Calculations on a surface Hf atom (bonded to 5 O and F, and to O of the adsorbate; 3.3 Å below the adsorbate-free surface's top heavy atom) beside intact adsorbed hexafluoroacetylacetone (enol) on a-HfO₂ (6.7 F/nm²) (areal coverage of 0.84 per square nanometer) with r2SCAN on r2SCAN+rVV10 geometries (remark: one small patch, and a learned potential made the glass; the surface is metastable, as it has a lower form; a bond of the surface opens) yield an atoms-in-molecules (AIM) charge on Hf in the ground state of 2.62 e and a Hf Bader charge (core-hole state, incl. hole charge) of 2.76 e.